r²SCAN predicts that orthorhombic NaCuHfTe2S (Cmcm) has an occupation n_3d per Cu atom of 9.7, a Cu 3d-band center vs. VBM (occupied states) of -2.88 eV, an occupation n_5d per Hf atom of 2.8, an occupation n_5s per Te atom of 1.8, a Te 5s-band center vs. VBM (occupied states) of -11.52 eV and an occupation n_5p per Te atom of 4.6.